DFT results

Crystal, System, Functional, Remark, "Log10 of the net rate per site in s⁻¹, ignoring competing reactions (150 °C)", "Log10 of the net rate per site in s⁻¹, ignoring competing reactions (250 °C)", "Log10 of the net rate per site in s⁻¹, ignoring competing reactions (350 °C)"
amorphous HfO2 surface with an OH density of 6.7 nm⁻², "reaction [C6H5O3P]H* + HfCl4 → [C6H5O3P]HfCl3* + HCl at a full inhibitor layer of phenylphosphonic acid (bound by PhPO3H2 + OH* → PC6H5O3* + H* + H2O; 3.3 per nm²), less one molecule per cell,, 1.19 nm² periodic slab, gas held at 10 Pa", transition-state theory on rev-vdW-DF2//r²SCAN+rVV10, not checked against measurements; one patch of a glass that a learned potential made; with estimated vibrations, 4.1, 4.1, 3.9
bare copper(111), "reaction [C6H13S]* + Ru(tmm)(CO)3 → [C6H13S]Ru(tmm)(CO)2* + CO (Ru(tmm)(CO)3 = tricarbonyl(trimethylenemethane)ruthenium) at a full inhibitor layer of hexanethiol (bound by HexSH → C6H13S* + ½ H2; 6.1 per nm²), less one molecule per cell,, 1.48 nm² periodic slab, gas held at 10 Pa", transition-state theory on optB88-vdW//r²SCAN+rVV10, "not checked against measurements; a structure isn't fully relaxed; from a constrained structure, not a true saddle; the final products' energy is unknown; with estimated vibrations", -34.7, -28.3, -23.9
clean TiN(100) surface, "reaction Ru(EtCp)(NC4H4) → C11H12NRu* + H* (by C-H scission, on the surface's metal atoms; Ru(EtCp)(NC4H4) = (ethylcyclopentadienyl)(pyrrolyl)ruthenium) at a full inhibitor layer of acetylacetone (enol) (bound by Hacac → C5H7O2* + ½ H2; 3.4 per nm²), 1.78 nm² periodic slab, gas held at 10 Pa", transition-state theory on optB88-vdW//r²SCAN+rVV10, "not checked against measurements; from a constrained structure, not a true saddle; its electronic state is in doubt; the final products' energy is unknown; with estimated vibrations", -51.3, -41.7, -35.1
amorphous SiO2 surface with an OH density of 4.1 nm⁻², "reaction O-H* + Ru(tmm)(CO)3 → O-Ru(CO)3(tmm·H)* (Ru(tmm)(CO)3 = tricarbonyl(trimethylenemethane)ruthenium) at a full inhibitor layer of benzoic acid (bound by PhCOOH + OH* → C7H5O2* + H2O; 3.4 per nm²), less one molecule per cell,, 1.45 nm² periodic slab, gas held at 10 Pa", transition-state theory on r²SCAN+rVV10, "not checked against measurements; one patch of a glass that a learned potential made; the product can fall back, so it assumes a further step that takes 1 s; the slab has a lower form; with estimated vibrations", -21.4, -20.1, -19.2
bare tungsten(110), "reaction Hf(NMe2)4 → Hf(NMe2)3* + NMe2* (Hf(NMe2)4 = tetrakis(dimethylamido)hafnium) at a full inhibitor layer of acetone (bound by acetone → C3H5O* + ½ H2; 4.7 per nm²), less one molecule per cell,, 1.48 nm² periodic slab, gas held at 10 Pa", transition-state theory on r²SCAN+rVV10, "not checked against measurements; from a constrained structure, not a true saddle; the product can fall back, so it assumes a further step that takes 1 s; with estimated vibrations", -13.0, -14.3, -15.1